Computed values

the (001) RhCu surface (I4₁/amd) (film 11.1 angstroms in thickness) was studied in HSE12, where its calculated band gap equals 0.0 eV.